Te substituting for Se (site 1 of 3) in a sheet of Hf2SSe3 (1 in 18) was studied in DFT (LDA), where its ionization potential equals 5.8 eV.

Within DFT-HSE06, Ag₂SiS₃ [P2₁/c, #14] is found to have a calculated widest gap near the Fermi level of 2.540 eV and a calculated gap between filled and empty levels of 2.540 eV.

Within DFT-PBEsol, the (001) surface plane of rock salt potassium bromide (9.8 Å film) is found to have a share of 589 nm light that the free film absorbs of 0.000 % and a share of 193 nm light that the free film absorbs of 8.355 %.

Within DFT-PBEsol, cubic tungsten trioxide is found to have a shear modulus (Hill average) of 130.2 GPa, a Young's modulus (Hill average) of 332.2 GPa, an elastic constant C11 of 647.8 GPa, an elastic constant C12 of 45.60 GPa, an elastic constant C44 of 68.40 GPa and a Poisson's ratio (Hill average) of 0.275.

TaCu₅ [P4/mmm, #123] was studied in r2SCAN+D3(BJ)-ATM+SOC, where its density of states within about 0.2 eV of the Fermi level equals 0.499 states/eV per atom.

The (110) surface of CoPdAs6 [C2/m] (8.9 Å film) was studied in DFT-PBEsol, where its density of states within about 0.2 eV of the Fermi level equals 0.343 states/eV per atom.

Within DFT (LDA), substitutional ruthenium on the iridium site (Ru_Ir) in Ti₂IrSi₂ [C2/m, #12] (1 in 6) is found to have a density of states within about 0.4 eV of the Fermi level of 0.659 states/eV per atom.

Within SevenNet-0 (machine-learned potential), Ti5Cu [Cmmm] is found to have a lowest optical phonon at the zone centre (negative if imaginary) of 92.06 cm⁻¹.

Within DFT-HSE06, the (0001) surface plane of TiIr₃ [P6₃/mmc, #194] (8.8 Å film) is found to have a calculated band gap of 0.0 eV.

Within DFT-PBEsol, bismuth antimonide [R3m, #160] is found to have a volume of 32 Å³ per atom.

Within DFT (LDA), substitutional gallium on the silicon site (Ga_Si) (site 2 of 2) in barium disilicide [C2/m, #12] (1 in 16) (remark: doubtful: the average over energy may be far from the value at the Fermi level itself, and can even change the other way) is found to have a density of states within about 0.4 eV of the Fermi level of 0.407 states/eV per atom.

A neutral Ge vacancy in Ti4GeSi [P4/mcc] (24-atom cell) was studied in DFT-r2SCAN, where its mean outward shift of the defect site's first shell of neighbours equals -0.024 Å and its largest shift of a host atom equals 0.117 Å.

Within DFT-PBEsol, substitutional silver on the indium site (Ag_In) in thortveitite-type indium disilicate (1 in 6) is found to have a net spin moment of the cell of 2 μB and a largest spin moment on one atom of 0.753 μB.

Ga₄Al₃P₄As₃ [Cm, #8] was studied in DFT-HSE06, where its calculated widest gap near the Fermi level equals 2.098 eV and its calculated gap between filled and empty levels equals 2.098 eV.

Pt₃Ag₅ [P4/mmm, #123] was studied in DFT-PBEsol, where its lowest optical phonon at the zone centre (negative if imaginary) equals 40.59 cm⁻¹.

Within vdW-DF3-opt1, the (101̄0) surface plane of RhNi₂Te₆ [P3̄1m, #162] (5.8 Å film) (remark: doubtful: it includes the strain energy of another functional's geometry) is found to have a surface energy of 0.8 J/m².